Calculations on rhombohedral magnesium zinc selenide (MgZn4Se5) (space group R3m) with PET-MAD-S 1.6 (machine-learned potential) yield an arithmetic mean of the Voigt and Reuss shear moduli of 26.38 GPa, an E_VRH of 68.63 GPa, an elastic constant C11 of 99.16 GPa, an elastic constant C12 of 38.66 GPa, an elastic constant C13 of 33.26 GPa and an elastic constant C33 of 107.7 GPa.
Calculations on orthorhombic platinum lead selenide (PtPbSe) (space group Pca21) (on the lattice of PtSnSe) with r2SCAN meta-GGA yield a computed band gap of 0.00 eV.
Calculations on monoclinic HfZrS2Se2 (space group Cm) (+2% uniaxial strain along [010]) with r2SCAN+D3(BJ) yield a strain energy per atom of 3.654 meV/atom and a tension-positive uniaxial stress of 2.413 GPa.
Calculations on tetragonal intermetallic Ir5CuAl4 (space group P4/mmm) with r2SCAN meta-GGA yield a volume of 13.3 Å^3/atom.